First-principles data

[r2SCAN meta-GGA] sinoite (Si2ON2), Na_Si (remark: this charge state isn't settled): distance from the Na atom to its nearest neighbour, O (charge -3) = 2.00 Å, displacement of the Na atom from the lattice site (charge -3) = 0.33 Å
[r2SCAN meta-GGA] rutile (TiO2), Na_i: distance from the Na atom to its nearest neighbour, O (charge +1) = 1.98 Å, distance from the Na atom to its nearest neighbour, O (charge 0) = 1.98 Å
[DD-RSH-CAM] ferroelectric LiTaO3 (space group R3c), Na on Ta's site (remark: this charge state isn't settled): distance from the Na atom to its nearest neighbour, O (charge -2) = 2.17 Å, displacement of the Na atom from the lattice site (charge -2) = 0.09 Å, distance from the Na atom to its nearest neighbour, O (charge -4) = 2.18 Å, displacement of the Na atom from the lattice site (charge -4) = 0.13 Å
[DD-RSH-CAM] cubic TiSrO3, Na_i: distance from the Na atom to its nearest neighbour, O (charge +1) = 2.05 Å
[HSE06 hybrid DFT] ZnInGaO4 (space group R3m), interstitial Na: distance from the Na atom to its nearest neighbour, O (charge +1) = 2.16 Å
[HSE06 hybrid DFT] Zn2SnO4 (space group P4122), interstitial Na: distance from the Na atom to its nearest neighbour, O (charge +1) = 2.11 Å
[HSE06 hybrid DFT] alpha-quartz GeO2, Na_i: distance from the Na atom to its nearest neighbour, O (charge +1) = 2.17 Å
[HSE06 hybrid DFT] HfO2 (space group P42/nmc), interstitial Na: distance from the Na atom to its nearest neighbour, O (charge +1) = 2.18 Å